Computed values

Q: What does r2SCAN give for Ba4N2FBr (R-3m)?
A: The minimum optical phonon frequency ω_min at the Γ point (imaginary modes negative) is 26.93 cm⁻¹.

Task: estimate the r2SCAN result for La2GeMoO8 (I-4) (+2.4% equibiaxial strain in (001)).
Answer: E_strained − E_unstrained 10.73 meV per atom and mean in-plane stress (negative in compression) 5.070 GPa

Q: What does WC give for Y2Mg (P4/mmm)?
A: The density of states within about 0.2 eV of the Fermi energy is 1.393 states/eV per atom.

Task: estimate the HSE06 result for MoS3 (Imma) (under biaxial strain of +2% in the (001) plane, other dimensions fixed).
Answer: calculated electronic band gap 0.00 eV

Q: What does PBEsol give for beta-WB (Cmcm)?
A: The ΔHf is -0.41 eV per atom.
Measurements on WB (I41/amd) find a formation enthalpy of -17 kcal/mol (298 K).

Q: What does LDA give for CdBaGe (P6_3/mmc)?
A: The ΔHf is -0.51 eV per atom.

Task: estimate the r2SCAN result for ScAlO3 (R-3).
Answer: effective mass of electrons 2.63 m₀

Q: What does PET-OMat-S (machine-learned potential) give for Ti6Mo3WAl2 (I4mm)?
A: The polycrystalline transverse sound velocity is 1.767 km s⁻¹ and the Debye characteristic temperature from elastic data is 236.4 K.

Task: estimate the r2SCAN result for Sr9Te2Se (C2/m).
Answer: density ρ 3.233 g/cc, mean nearest-neighbour distance 3.491 angstrom, lattice constant a 7.722 angstrom, unit-cell edge length b 13.36 angstrom, c-axis length 11.46 angstrom and β angle of the conventional unit cell 102.8 °

Task: estimate the WC result for Ti6In2N (P-3m1) (on the lattice of Ti6Al2N).
Answer: density of states within about 0.2 eV of the Fermi energy 1.145 states/eV per atom

Q: What does HSE06 give for SnCs2Cl4Br2 (C2/m)?
A: The calculated direct band gap is 3.369 eV.

Task: estimate the PET-OMAD-S+D3(BJ) (machine-learned potential) result for Zn2HgSe3 (Imm2).
Answer: minimum optical phonon frequency ω_min at the Γ point (imaginary modes negative) 30.92 cm⁻¹, directionally averaged lattice thermal conductivity κL at 300 K 2.223 W/mK and orientation-averaged phonon thermal conductivity at 300 K for isotopically pure material 2.244 W/mK

Q: What does PBEsol give for Ga3In3Sc2N8 (P3m1)?
A: The minimum optical phonon frequency ω_min at the Γ point (imaginary modes negative) is 41.47 cm⁻¹.

Task: estimate the LDA result for MgYZn2Ga (I-4m2) (on the lattice of MgYZn2Pb).
Answer: density of states within about 0.2 eV of the Fermi energy 0.513 states/eV per atom

Task: estimate the HSE06 result for GaAlIn2P3As (Cm).
Answer: calculated electronic band gap 1.76 eV

Q: What does PBEsol on HSE06 bands + spin-orbit coupling give for MgGaInO4 (R3m)?
A: The direction-averaged μe at 300 K is 250.8 cm²/(V s), the electron mobility (⊥ c, 300 K) is 271.4 cm²/(V s) and the μn (∥ c, T = 300 K) is 209.7 cm²/(V s).

Q: What does HSE06 give for Al4Ti (R-3m)?
A: The atomic volume is 16.5 Å^3/atom.

Q: What does PBEsol give for NaBaN (I4mm)?
A: The atomic volume is 20.0 Å^3/atom.

Task: estimate the PBEsol result for RhAg2RbF6 (R-3) (remark: doubtful).
Answer: harmonic average of the effective mass of holes over crystal directions 8.714 m₀

Q: What does HSE06 give for SnFeLa2 (R3m) (remark: not the ground state; doubtful: it relaxed to a cell whose proportions differ from the given one's by over 8%)?
A: The calculated electronic band gap is 0.00 eV.

Q: What does PBEsol give for GaPt2Mg (I4/mmm)?
A: The Debye characteristic temperature from elastic data is 289.2 K.

Q: What does r2SCAN give for AlAuBa2O4 (P4/mmm)?
A: The ΔHf is -2.57 eV per atom.

Task: estimate the HSE06 result for Sn2Al3PtY3 (P-62m) (fixed Y3CoAl3Sn2 cell).
Answer: density of states within about 0.2 eV of the Fermi energy 0.392 states/eV per atom

Q: What does r2SCAN give for ordered Sn0.2Si0.8 (Imma)?
A: The atomic volume is 22.6 Å^3/atom.